{"formula": "Mn5Al", "sg": "C2/m", "case": "wavelength: 633, thickness: 10", "xc": "r2SCAN", "yellowness b*": 8, "chroma C*": 8, "share of sunlight that a flat surface absorbs [%]": 47, "transmittance of daylight through a film 10 nm thick [%]": 31, "width of the hyperbolic range of photon energy [eV]": 0.00, "contrast of the reflectance between polarisations at 633 nm [points]": 6}
{"formula": "V5GaC2", "sg": "Immm", "case": "wavelength: 633, thickness: 10", "xc": "r2SCAN", "yellowness b*": 1, "chroma C*": 2, "share of sunlight that a flat surface absorbs [%]": 42, "transmittance of daylight through a film 10 nm thick [%]": 21, "width of the hyperbolic range of photon energy [eV]": 0.00, "contrast of the reflectance between polarisations at 633 nm [points]": 10}